DFT results

According to RPBE//rev-vdW-DF2, hydrogen transfer to the surface (SiH4* → SiH3* + H*) on tetragonal MoSi2(112) with Si termination and an initial Si adatom density of 16.9 nm⁻² (supercell area of 1.24 nm²) (remark: the surface itself rearranges; the layer rearranges into a lower form than its reference; the layer has a lower arrangement that the search missed; counts from the reactant's rearranged layer; the reactant is unbound in this method, so this means little) has a forward activation barrier from the adsorbed reactant of 0.46 eV. At the rev-vdW-DF2 level, C-covered Rh(211) surface (atomic C adlayer) (supercell area of 1.07 nm²) (remark: the surface itself rearranges) shows a mean energy of formation per adsorbate from CH4(g) and H2(g) at 5.6 per nm² of 1.32 eV, a mean energy of formation per adsorbate from CH4(g) and H2(g) at 7.5 per nm² of 1.40 eV, a mean energy of formation per adsorbate from CH4(g) and H2(g) at 9.4 per nm² of 1.45 eV, a mean energy of formation per adsorbate from CH4(g) and H2(g) at 11.2 per nm² of 1.55 eV and a mean energy of formation per adsorbate from CH4(g) and H2(g) at 13.1 per nm² of 1.74 eV. According to LAK on r²SCAN geometries, indium-doped silicon (Fd-3m) with a substitutional dopant concentration of 2.3×10²⁰ cm⁻³ (0.463 at.%) (neutral dopants in a periodic supercell, undoped r2SCAN lattice parameters, without SOC) (remark: not checked against measurements) has a root-mean-square matrix element for hole scattering by dopants, multiplied by the cell volume, at wavevector transfer 0.39 Å⁻¹ and 0.12 eV from the band edge of 210 eV Å³. According to r²SCAN+rVV10, a C atom (in C6H15O3Si; bonded to 2 H, O and C; one of 2 alike) of reacted Si(OEt)4 (split into C6H15O3Si (on Si) and C2H5O (on Si)) on clean Si(100)-p(2×2) surface with asymmetric dimers (adsorbed at a surface density of 0.85 × 10¹⁴ per cm²) (remark: other products may be lower) has a carbon–hydrogen bond length of 1.09 Å, a carbon–oxygen bond length of 1.44 Å, a C–C bond length of 1.51 Å and a perpendicular height above the outermost heavy atom of the adsorbate-free substrate of 5.0 Å.